Within r2SCAN ΔSCF on r2SCAN+rVV10 geometries, an F atom (in CF; bonded to C) of reacted CF2 (split into CF (on Al and O) and F (on Al)) on Al2O3(0001) (α phase, clean surface) (surface coverage 0.73 nm⁻²) (remark: its lab check passed, but had no case like this; other products may be lower) is found to have a core-level F 1s binding energy (from the vacuum level of the adsorbate-free surface, calibrated to one measured line) of 692.67 eV. An F atom (bonded to Si of the surface) of reacted XeF2 (split into FXe (on O) and F (on Si)) on dehydrated amorphous SiO2 with strained, exposed Si sites and 1.4 free OH/nm² (surface coverage 0.69 nm⁻²) was studied in PBEsol ΔSCF on r2SCAN+rVV10 geometries (remark: its lab check passed, but had no case like this; one small patch, and a learned potential made the glass; the surface is metastable, as it has a lower form; other products may be lower), where its core-level F 1s binding energy (from the vacuum level of the adsorbate-free surface, calibrated to one measured line) equals 692.74 eV. Within HSE06 ΔSCF on r2SCAN+rVV10 geometries, a surface F atom (bonded to Hf; 0.5 Å below the adsorbate-free surface's top heavy atom) beside intact adsorbed EtSH on fluorinated (-111) face of monoclinic-phase HfO2 carrying 18.3 fluorine atoms per square nanometer (surface coverage 0.76 nm⁻²) (remark: its lab check passed, but had no case like this; the surface is metastable, as it has a lower form; a bond of the surface opens) is found to have a core-level F 1s binding energy (from the vacuum level of the adsorbate-free surface, calibrated to one measured line) of 691.15 eV. An F atom (bonded to Hf; one of 4 alike) of intact adsorbed HfF4 on Si(100)-(2×1), with one OH and one H on each dimer, and every OH on the same side of the row (coverage 0.85 per nm²) was studied in r2SCAN ΔSCF on r2SCAN+rVV10 geometries (remark: its lab check passed, but had no case like this), where its core-level F 1s binding energy (from the vacuum level of the adsorbate-free surface, calibrated to one measured line) equals 689.41 eV. An F atom (in C4F5; bonded to C, and to Ru of the surface) of reacted hexafluorobutadiene (split into F (on Ru) and C4F5 (on O and Ru)) on (2×2)-O_hcp/Ru(0001) at θ_O = 0.25 (surface coverage 0.99 nm⁻²) was studied in RPBE ΔSCF on r2SCAN+rVV10 geometries (remark: its lab check passed, but had no case like this; other products may be lower), where its core-level F 1s binding energy (from the Fermi level, calibrated to one measured line) equals 685.34 eV. An F atom (bonded to C; one of 3 alike) of intact adsorbed CF3COOH on bare Mo(110) (coverage 0.89 per nm²) was studied in r2SCAN ΔSCF on r2SCAN+rVV10 geometries (remark: its lab check passed, but had no case like this), where its core-level F 1s binding energy (from the Fermi level, calibrated to one measured line) equals 687.70 eV.